Computed values

compound & functional & modulus of rigidity [GPa] & Young's modulus [GPa] \\
\hline
tetragonal CsN3 & r²SCAN & 6 & 17 \\